Calculated properties

We ran r2SCAN on a random alloy of Mn0.733Zn0.267Ni (space group Pm-3m) and found that its mixing energy is 2.8 meV/atom, its interaction parameter is 0.028 eV per shared site, its net spin moment is 1.79 μB/atom, its density is 7.94 g/cm³ and its volume above Vegard's law is -0.4 %.
When the (001) surface of InNb3O9 (space group P21) (ending in 2 O over In, O and O, from the bulk band edges) is calculated with HSE06, the electron affinity is 4.15 eV.
When the (0001) surface of rhombohedral B2 Mn1 O6 Zr1 (space group R-3) (top layer half a layer of Mn, then BO<sub>3</sub>) is calculated with r2SCAN+U, the surface energy is 0.92 J/m2.
We ran r2SCAN on the (001) surface of scheelite-type calcium molybdenum oxide (top layer 2 O, then CaMo) and found that its outer atoms move out from slab middle (O) is -0.04 Å.
When a random alloy of LuCo<sub>0.75</sub>Ni<sub>0.25</sub>O<sub>3</sub> (space group Pnma) is calculated with r2SCAN+U, the mean sizes of spin moments in atomic spheres (Ni) is 1.12 μB.
When O on As's site in Zn2Si2SbAs3 (space group C2) (site 4c at 0.25 0.27 0.74) is calculated with HSE06, the transition level above valence band (+1/-1) is 0.91 eV and the transition level below conduction band (+1/-1) is 0.47 eV.
We ran r2SCAN on the (112) surface of Sr2CuWO6 (space group I4/m) (ending in half a plane of O over O) and found that its theoretical gap at face is 0.40 eV.
We ran HSE06 on a S<sub>Si</sub> center in tetragonal Ag2 Be1 S4 Si1 (space group I-4) and found that its transition level above valence band (-1/-2) is 1.82 eV, its transition level below conduction band (-1/-2) is 1.56 eV, its transition level above valence band (-2/-4) is 2.85 eV and its transition level below conduction band (-2/-4) is 0.53 eV.
We ran r2SCAN on the (110) surface of cubic Cu3 Ga8 Mo2 (space group I-43d) (top layer Ga, then Mo) and found that its work function is 4.34 eV.
We ran r2SCAN with HSE06 band edges on tetragonal Cu1 In2 P1 S2 (space group I-4m2) and found that its p type limit above valence band is 0.43 eV and its n type limit below conduction band is -0.40 eV.
We ran r2SCAN+U on the (010) surface of monoclinic tungsten(IV) oxide (top layer O, then O and W) and found that its surface energy is 1.74 J/m2.
When the (101) surface of CaIrIn2Ga2 (space group Pmma) (ending in Ga over Ca) is calculated with r2SCAN, the work function is 3.96 eV.
We ran r2SCAN on orthorhombic gadolinium scandium oxide and found that its net magnetic moment is 0.00 μB/atom.
We ran r2SCAN on the (001) surface of orthorhombic BaTiO<sub>3</sub> (barium titanium oxide) (space group C222<sub>1</sub>) (top layer BaO<sub>2</sub> (out of BaO<sub>3</sub>), then Ti and, on the other side, top layer O (out of BaO<sub>3</sub>), then Ti) and found that its mean surface energy is 1.28 J/m² and its mean tensile surface stress averaged over directions is -0.9 N/m.
When Cu<sub>i</sub> migration in delafossite copper scandium oxide (space group R-3m) (ion charge: 1, path: the easiest) is calculated with r2SCAN on a learned potential's paths, the migration barrier is 0.27 eV.
We ran r2SCAN with HSE06 band edges on a Cl<sub>O</sub> center in orthorhombic BaTi<sub>4</sub>O<sub>9</sub> (BT4) (space group Pmmn) (4e site (0.25, 0.6, 0.94)) (remark: further charges may be stable) and found that its transition level above valence band (+1/0) is 3.83 eV and its transition level below conduction band (+1/0) is 0.60 eV.